r2SCAN+rVV10 run on Al3F13K4 [C2/m], spin-unpolarized finished: formation energy from the elements = -3.6 eV per atom
r2SCAN+rVV10, from the Fermi surface run on BCl2Hf2 [P6_3/mmc] finished: average plasma frequency ωp = 2.93 eV